Calculated properties

DFT (r2SCAN) gives SrSn3 (P4mm, #99) a nearest neighbours (Sn–Sn) of 3.10 Å and a nearest neighbours (Sr–Sn) of 3.45 Å. DFT (r2SCAN) predicts that V3Zn3Al (P63/m, #176) has a nearest neighbours (V–Al) of 2.68 Å and a nearest neighbours (V–Zn) of 2.68 Å. DFT (r2SCAN) predicts that K4Cd2PbSn (Amm2, #38) has a nearest neighbours (Cd–Sn) of 2.79 Å, a nearest neighbours (Cd–Pb) of 2.85 Å, a nearest neighbours (K–Sn) of 3.74 Å and a nearest neighbours (K–Pb) of 3.75 Å. r²SCAN+rVV10 predicts that C8H2Cl2N2O2 (Pnma) has a nearest neighbours (H–O) of 0.99 Å, a nearest neighbours (C–N) of 1.15 Å, a nearest neighbours (C–O) of 1.32 Å, a nearest neighbours (C–C) of 1.40 Å and a nearest neighbours (C–Cl) of 1.71 Å. r²SCAN+rVV10 gives C16H15FN2Pd (C2/c, #15) a nearest neighbours (H–C) of 1.08 Å, a nearest neighbours (N–C) of 1.34 Å, a nearest neighbours (C–C) of 1.38 Å, a nearest neighbours (Pd–C) of 1.96 Å and a nearest neighbours (H–F) of 1.99 Å. DFT (r2SCAN) predicts that Ti3Rh4In (R-3m, #166) has a nearest neighbours (Ti–Rh) of 2.45 Å and a nearest neighbours (Rh–In) of 2.83 Å. DFT (r2SCAN) gives FePt9Ga2 (P4/mmm, #123) a nearest neighbours (Fe–Pt) of 2.74 Å, a nearest neighbours (Pt–Pt) of 2.74 Å and a nearest neighbours (Pt–Ga) of 2.76 Å. r²SCAN+rVV10 gives Sn3Bi (Fm-3m, #225) a nearest neighbours (Sn–Bi) of 3.30 Å and a nearest neighbours (Sn–Sn) of 3.30 Å. DFT (r2SCAN) gives V2NiRh (I4/mmm, #139) a nearest neighbours (Ni–Rh) of 2.60 Å and a nearest neighbours (V–V) of 2.60 Å. DFT (r2SCAN) predicts that GdInTeO6 (P312, #149) has a nearest neighbours (Te–O) of 1.93 Å, a nearest neighbours (In–O) of 2.16 Å and a nearest neighbours (Gd–O) of 2.34 Å. DFT (r2SCAN) gives CePS4 (I41/acd, #142) a nearest neighbours (P–S) of 2.04 Å and a nearest neighbours (Ce–S) of 2.93 Å. DFT (r2SCAN) gives Fe13Co3 (P4/mmm) a nearest neighbours (Fe–Co) of 2.45 Å and a nearest neighbours (Fe–Fe) of 2.46 Å. r²SCAN+rVV10 predicts that Cs3Ag3Sb2 (R-3m, #166) has a nearest neighbours (Ag–Sb) of 2.70 Å, a nearest neighbours (Cs–Sb) of 3.78 Å and a nearest neighbours (Cs–Cs) of 3.96 Å. r²SCAN+rVV10 predicts that YPoI (Pmmn, #59) has a nearest neighbours (Y–I) of 3.04 Å and a nearest neighbours (Y–Po) of 3.13 Å. DFT (r2SCAN) gives Ba2PuO6 (C2/m) a nearest neighbours (Pu–O) of 1.95 Å and a nearest neighbours (Ba–O) of 2.68 Å. DFT (r2SCAN) gives Zr4Ti2In3C3 (C2/c) a nearest neighbours (Ti–C) of 2.15 Å, a nearest neighbours (Zr–C) of 2.27 Å and a nearest neighbours (In–In) of 3.09 Å.